Calculated properties

[PBEsol on HSE06 geometries] monoclinic ZrO2 in P21/c, Hf on Zr's site next to Ti on Zr's site, charge -2, spin 1, about C1 symmetry, nucleus: Ti with 7 O at 2.15 to 2.34 Å, part of the defect and with the most spin (remark: transition-metal guests' couplings missed their lab check; much of the isotropic part may be the PAW potential's error; the orbital term is left out, and may be large): isotropic hyperfine parameter a for ⁴⁷Ti = 26.4 MHz